First-principles data

r²SCAN+rVV10 predicts that an In atom (in C2H6In; bonded to 2 C, and to 2 O of the surface) of the adsorbed product of the step O-H* + InMe3 → O-InMe2* + CH4 on hydroxylated monoclinic HfO2(-111) surface (2.3 terminal OH/nm², 2.3 bridging OH/nm²) (0.76 nm⁻² coverage) (remark: the product may have lower forms) has a shortest In–C bond length of 2.15 Å, a largest bond length d(In–C) of 2.16 Å, a distance from In to the nearest surface O atom of 2.14 Å, a maximum In–O bond distance to the substrate of 2.20 Å and a vertical offset Δz from the highest non-H atom of the pre-adsorption surface of 1.2 Å.
r²SCAN with a full core hole gives an O atom (neighbours Zn at 1.98 Å (which has 4 O), Zn at 2.05 Å (4 O), Zn at 2.09 Å (5 O), In at 2.33 Å (5 O)) in non-crystalline In-Zn oxide of metal composition In:Zn = 1:2 (pristine structure from quench run 5, 1 eV line broadening, absolute energy scale set by the measured peak of ZnO) (remark: not checked against measurements; a learned potential made the glass) an O K-edge σ_abs at peak 1 of 2 of 1.00 Mb and a X-ray absorption cross-section σ at the 2nd of 2 O K-edge peaks of 0.96 Mb.
r²SCAN+rVV10 predicts that Zn/W co-substituted Pca2₁ Hf0.5Zr0.5O2 (Zn on 3.12% of cation sites, W on 3.12% of cation sites) (mechanically free, single SQS configuration Hf15Zr15ZnWO64, uniform polarization flip, spacer layers turn polar and polar layers turn into spacers) has a mean anion shift relative to the cation sublattice of 0.560 Å and an effective charge of an anion over its travel of -1.97 e.
HSE predicts that Mg on Al's site next to a vacancy of N in wurtzite AlN (P63mc) (charge -1, spin 1/2, about Cs symmetry, nucleus: Al with 3 N at 1.90 to 1.94 Å, 3.12 Å from the atom with the most spin, mean of 2 alike) (remark: the isotropic part lacks core polarization) has a ²⁷Al isotropic hyperfine coupling constant of 89.5 MHz and a ²⁷Al anisotropic hyperfine constant b (A∥ = a + 2b) of 11.7 MHz.
r²SCAN gives Al migration by the vacancy mechanism in Ag (Fm-3m) (on Ag's site, paired with a vacancy of Ag) a q_Bader(Al) at the transition state of 1.26 e, a local magnetic moment on Al in the transition state of 0 μ_B, a transition-state relaxation volume of -5.0 Å^3 and a closest Al-Ag contact in the saddle-point configuration of 2.57 Å.
GGA-PBEsol predicts that the band of the antisymmetric Hf-N stretch of N bonded to two C and Hf (mixed with the rock of CH3 bonded to N; symmetric N-C stretch of CH3 bonded to N; one mode per cell) at the reacting site after the step La-O-H* + Hf(NMe2)4 → La-O-Hf(NMe2)3* + HNMe2 (earlier: LaCp3 binds at O-H and loses Cp as CpH, then H2O replaces the grafted group's Cp with OH, releasing CpH (twice)) on α-cristobalite SiO2(101) with 4.9 single silanols per nm² (1.6 nm² cell) (remark: not checked against measurements; another conformer than in r2SCAN+rVV10; other bonds also changed, which the equation doesn't show; the product may have lower forms; rough, from few k-points) has an IR band intensity per simulation cell (sum over both field directions parallel to the surface) of 39 km/mol.
HSE06 (relaxed in HSE06) gives O-site N in amorphous Ga-Zn mixed oxide ([Ga]:[Zn] = 1:1) (site-averaged) (remark: a learned potential made the glass; not checked against measurements, and a related check on crystals missed) a transition level ε(+/0) measured down from the CBM of 1.60 eV, a transition level ε(0/−) measured down from the CBM of 1.25 eV, a transition level ε(+/−) measured from the VBM of 1.54 eV, a transition level ε(+/0) measured from the VBM of 1.37 eV and a transition level ε(0/−) measured from the VBM of 1.72 eV.
r²SCAN+rVV10 gives Sr/Nb co-substituted Pca2₁ HfO2 (Sr on 3.12% of cation sites, Nb on 6.25% of cation sites) (unstressed, disorder represented by a single Hf29Nb2SrO64 quasirandom cell) a Born effective charge Z* of Nb (average) of 6.17 e, a Born effective charge Z* of Hf (average) of 5.23 e, a Born effective charge Z* of Sr (average) of 2.64 e and a Born effective charge Z* of O (average) of -2.60 e.
r²SCAN molecular dynamics predicts that the recoil ejection of H from the surface of initially bare β-Si3N4(10-10), then modified (added HF: 0.8 per nm²) (T = 0 K, cell area A = 1.32 nm², E_recoil = 4.832 eV, outward and ⊥ surface, H bound to 1 surface N, height −1.33 Å relative to the topmost atom, single trajectory) has a height of the H atom above its initial position at 1.9 fs of 0.53 Å, a height of the H atom above its initial position at 4.7 fs of 1.01 Å, a height of the H atom above its initial position at 12.92 fs of 1.53 Å and a height of the H atom above its initial position at 22.79 fs of 2.03 Å.
HISS predicts that O-vacancy defect near the interface of an amorphous La2O3 film on amorphous SiO2 (1.6 Å from interface 1 in a-SiO2, coordinated by 2 Si) (remark: one site in one model; the defect moves or rebonds away from this site; not converged with the cell's size; the same calculation in HSE06 missed its lab check) has a +2/0 trap level above the valence band edge of amorphous La2O3 of 3.03 eV.
DD-r²SCAN gives a defect pair of a substitutional S impurity at the N site and a vacancy on the B sublattice in BN (boron nitride) (F-43m) (ground-state structure at each charge state q) (remark: not checked against measurements) a relaxation volume of the defect with charge -2, electron chemical potential at the VBM of 9.1 Å^3, a trace of the relaxation volume tensor for q = -2, EF at the CBM of 7.9 Å^3, a formation energy shift per percent of tensile biaxial (001) strain, q = -2, at EF = EV of -367 meV/%, a minimum ∂E_form/∂ε over orientations, uniaxial tension along [110] with lateral relaxation, charge state -2, Fermi level at Ev of -241 meV/% and a formation energy change per unit tensile strain under [110] uniaxial stress, highest value over orientations, q = -2, EF at the valence band maximum of -129 meV/%.
RPBE//rev-vdW-DF2 predicts that the reaction Al(CH3)Cl2* → Al(CH3)Cl* + Cl* on Al/Co-terminated CoAl(110) precovered with 13.2 Al per nm² (0.91 nm² cell) (remark: the saddle has no imaginary mode on a rigid slab; the clean surface was searched harder than the layer; a reactant or product has no intact minimum; the clean surface's value is doubtful; further bonds break past the saddle) has an ETS(covered) − ETS(clean), both relative to the gas phase of -0.06 eV.
LAK on r²SCAN geometries predicts that an In atom (bonded to 5 O; to 6 O without the defect; 3.74 Å from the defect) at interstitial H (charge -1; as H on metal; nearest metals Ga at 1.6 Å, Ga at 2.3 Å, Ga at 2.4 Å, Ga at 2.8 Å and Ga at 3.0 Å) in amorphous In-Ga oxide (In:Ga = 1:5) (remark: such values missed their lab check, which had only other elements; a learned potential made the glass; usually not the lowest form at this charge) has a ¹¹⁵In quadrupole coupling C_Q (eQV_zz/h) of 341 MHz.
DD-PBE0 on HSE06 geometries gives a defect pair of a substitutional F impurity at the N site and a substitutional P impurity at the N site in wurtzite gallium nitride (charge +1, spin 1/2, about C1 symmetry, nucleus: P with 4 Ga at 2.22 to 2.25 Å, part of the defect, 2.23 Å from the atom with the most spin) (remark: this charge is never the stable one) a local spin population from Voronoi analysis of 0.026 electrons.
HSE gives interstitial H in amorphous Ga2O3 (180-atom sample no. 6, Fermi level at the conduction band minimum, against ½H2) (remark: a learned potential made the glass; not checked against measurements; includes a lasting rearrangement of the glass) a formation energy of a hydroxyl with two nearby trapped electrons at the most stable site in charge state -1 of -0.17 eV.
r²SCAN+rVV10 gives hexagonal wurtzite AlN with 2.08% anion-site P doping (free of stress, Al48PN47 per cell, coherent 180° polarization switching through the hexagonal layered form) (remark: not checked against measurements) a polarization reversal barrier of 245.4 meV per formula unit, an energy of the switched state relative to the initial state, with the dopant sites unchanged of 0.0 meV per formula unit and a spontaneous polarization Ps (half the switched charge along c) of 133.5 μC/cm².
B3LYP-D4/C-PCM predicts that the first transition state in the aqueous cleavage of the Si-N bond of SiF2-NH in the ring SiF2NH(SiH2NH)3 (a cluster model of silicon nitride) by acid hydrolysis with H3O⁺ (3 further explicit waters, etchant at 1 mol/L, associative path; at this point: Si-O forms) has a Si-N bond distance (bond to the leaving group) of 1.784 Å, an imag. freq. (abs. value) of 30 cm^-1, a length of the forming Si–O bond of 3.233 Å and an entering group–reaction centre–leaving group angle of 79 °.
rev-vdW-DF2 predicts that the elementary step SiH(CH3)3* → Si(CH3)3* + H* on Cl-covered Ir(111) with 7.8 preadsorbed Cl atoms per nm² (lateral cell area: 1.03 nm²) (remark: this method missed its lab check on clean surfaces' barriers; the search may have missed a lower arrangement of the layer; the clean surface's value is doubtful) has an ETS(covered) − ETS(clean), both relative to the gas phase of 0.33 eV.
ωB97M-V/SMD//B3LYP-D4 predicts that the aqueous Si(OSiH3)(OH)2-OSiH3 + HF2⁻ reaction (Si–O cleavage, SiO2 cluster model) (associative pathway, 4 additional explicit waters, etchant concentration 1 mol/L) (remark: this method missed its lab check) has an overall free-energy barrier ΔG‡ (25 °C, largest climb from the reactants or any earlier minimum) of 42.5 kJ mol⁻¹, a log10(k_Eyring/s⁻¹) per bond at 25 °C with 1 mol/L etchant of 5.3 and a log k2 (Eyring, per bond, k2 in M⁻¹ s⁻¹, 25 °C, infinite dilution) of 5.3.
r²SCAN+rVV10//rev-vdW-DF2 predicts that the reaction Ru(C2H5)Cp(CO)2* → Ru(C2H5)(CO)2* + (Cp)* on Ru(10-11) (remark: the same calculation in rev-vdW-DF2 missed its lab check; DFT didn't follow the whole path) has an activation energy from the adsorbed reactant of 0.27 eV and a transition-state energy referenced to the vapor-phase reactant of -3.88 eV.
PBEsol ΔSCF on r²SCAN+rVV10 geometries gives a C atom (in CH3Cl2Si; bonded to 3 H and Si) of reacted SiMeCl3 (split into CH3Cl2Si (on O and Zr) and Cl (on Zr)) on bare (-111) surface of monoclinic ZrO2 (0.75 nm⁻² coverage) (remark: its lab check passed, but had no case like this; other products may be lower) a BE(C 1s) relative to E_vac of the surface prior to adsorption (single-line experimental calibration) of 289.99 eV.
r²SCAN with a full core hole gives an O atom (neighbours Ga at 1.86 Å (which has 5 O), In at 2.10 Å (5 O), In at 2.10 Å (5 O); 2.57 Å from the defect) at an O vacancy (charge 0; the missing O was bonded to 3 In and 1 Zn; nearest metals In at 1.4 Å, In at 2.0 Å, In at 2.7 Å, Zn at 2.7 Å and Ga at 3.1 Å) in amorphous InGaZnO4 cooled from the melt at 3 K/ps (1 eV smearing, energy calibration from the experimental ZnO peak position) (remark: such values missed their lab check; a learned potential made the glass; it may ionize in a larger cell) an O K-edge onset energy (σ = 0.25 Mb) of 531.39 eV, an intensity-weighted mean energy of the O K-edge absorption (528–548 eV) of 538.54 eV, an E_peak (O K-edge XAS, peak 1 of 3) of 533.4 eV, an E_peak (O K-edge XAS, 2nd of 3 peaks) of 536.6 eV and an O K-edge XAS peak energy E_peak (3rd of 3) of 538.9 eV.
HSE06 ΔSCF predicts that a Hf atom (bonded to 7 O at 2.01 to 2.39 Å; 2.3 Å from the defect's centre; 2.0 Å into the amorphous HfO2 from the SiO2/HfO2 interface nearest the channel's upper face) at an O vacancy (charge +2; 3.5 Å into the amorphous HfO2 from the SiO2/HfO2 interface nearest the channel's upper face) in a stack of HfO2/SiO2/Si(001) (remark: atoms' shifts narrowly missed their lab check; one small model of the interface; atoms move off their sites; the defect has rebonded away from its first site; without the defect, a final state kept from drawing electrons into an empty level; a final state kept from drawing electrons into an empty level; the frozen core made Hf's shifts 21% too large in test molecules) has a Hf 4f core-level shift relative to the same atom in the defect-free structure of 0.98 eV.
harmonic transition-state theory on optB88-vdW//rev-vdW-DF2 predicts that bond cleavage in SiHCl3* giving SiCl3* + H* on Si-terminated C54-TiSi2(111) after preadsorption of 8.8 Br atoms nm⁻² (lateral cell area: 1.36 nm²) (remark: the same calculation in rev-vdW-DF2 missed its lab check on clean surfaces' barriers; the layer has a lower arrangement that the search missed; the surface itself rearranges; the search may have missed a lower arrangement of the layer; may include a further rebuilding of the surface; the layer is metastable; may be too fast, as any rise to the separated fragments isn't counted) has a base-10 logarithm of the reaction probability per incident gas molecule at 300 °C, if not blocked by the layer of -12.8.
r²SCAN+rVV10 gives the reaction O-H* + Ta(OEt)5 → O-Ta(OEt)4* + EtOH (first ligand exchange) on hydroxylated Al2O3(0001) of the α phase, with 15.3 bridging OH groups per nm² (lateral cell size 1.37 nm²) a zero-point correction to the adsorption energy of the unreacted molecule of -0.03 eV and a ΔZPE (separated reactants → separated products) of -0.03 eV.
harmonic transition-state theory on rev-vdW-DF2 gives the elementary step CH3CH(CH3)OH* → CH3CH(CH2)OH* + H* on F-covered Mo(110) with 10.7 preadsorbed F atoms per nm² (lateral cell area: 1.12 nm²) (remark: this method missed its lab check on clean surfaces' barriers; the layer has a lower arrangement that the search missed; the layer rearranges into a higher form than its reference, and a lower one may exist; may be too fast, as any rise to the separated fragments isn't counted) a log10 of the forward rate constant in s⁻¹ at 200 °C of 0.6, a log10 of the forward rate constant in s⁻¹ at 300 °C of 2.7 and a log10 of the forward rate constant in s⁻¹ at 400 °C of 4.1.
B3LYP-D4/C-PCM predicts that the intermediate in the aqueous cleavage of the Ge-Ge bond of Ge(GeH3)3-GeH3 (a cluster model of germanium) by OH⁻ with N(CH3)4⁺ (3 further explicit waters, etchant at 1 mol/L, its parts already together, direct path with no adduct; at this point: with the bond broken and a new group on the center) has a Ge-Ge bond distance (bond to the leaving group) of 4.412 Å, a new Ge–O bond length of 1.853 Å and an angle subtended at the central atom by the added group and the leaving group of 44 °.
HSE06 on r²SCAN geometries predicts that Mn_In substitutional defect at a 90° Shockley partial with In core in InP (indium phosphide) (F-43m) (Burgers vector 1/6⟨112⟩, line along ⟨110⟩, glide plane (111), core structure: glide set, with the double-period reconstruction, one defect per 16.7 Å of line) (remark: the same calculation in r2SCAN missed its lab check in Si) has a segregation energy to the dislocation for charge state 0, sign chosen so that positive means attraction of 0.83 eV.
HSE06 on r²SCAN geometries predicts that an O atom (bonded to 3 Zn; 2.97 Å from the defect) at an O vacancy with one H 4.0 Å away (charge -1; as H on metal; the missing O was bonded to 2 Ga and 2 Zn; the metals nearest to the vacant site are Ga at 1.3 Å, Zn at 1.8 Å, Zn at 2.0 Å, Zn at 3.1 Å and Ga at 3.6 Å) in a-InGaZnO (In:Ga:Zn = 1:3:6) (remark: such values missed their lab check; a learned potential made the glass; metals trap two of the electrons, and in HSE06 such forms are almost never as stable as charge +1; includes a lasting rearrangement of the glass) has a nuclear quadrupole coupling constant C_Q of ¹⁷O of 4.40 MHz.
RPBE//r²SCAN+rVV10 gives the ligand transfer O* + COF2 → O-COF* + F*, which hands F to a top Sn atom (originally bonded to 5 O) on bare rutile SnO2(110) (1.29 nm² cell) (remark: not checked against measurements; a barrierless path may exist; a higher saddle may lie on the way; sensitive to the slab's thickness; the saddle covers only a later part of the step; the saddle covers only part of the step) a barrier height for the reverse reaction of 1.73 eV.
r²SCAN gives an O atom (bonded to 1 Ga and 3 Zn; 2.92 Å from the defect) at an O vacancy holding two H (charge 0; as two H on metals; the missing O was bonded to 2 Ga and 2 Zn; nearest metals Zn at 1.9 Å, Ga at 2.0 Å, Ga at 2.1 Å, Zn at 2.4 Å and Zn at 3.4 Å) in amorphous In-Ga-Zn oxide (In:Ga:Zn = 1:3:2) (remark: not checked against measurements; a learned potential made the glass; with the core hole its sign may differ) an initial-state chemical shift of the O 1s binding energy from its mean in the defect-free film of 0.23 eV and an initial-state contribution to the O 1s binding energy shift, referenced to the same atom with no defect present of -0.07 eV.
r²SCAN+rVV10 gives the band of the twist of CH2 bonded to C and N (one mode per cell) at the reacting site after the step Ge-H* + Hf(NEtMe)4 → Ge-NEtMe* + HfH(NEtMe)3 on 2×1-reconstructed (100) face of germanium with one hydrogen atom chemisorbed on every dimer atom (A_cell = 1.3 nm²) (remark: the product may have lower forms) a harmonic frequency ω of 1324 cm^-1.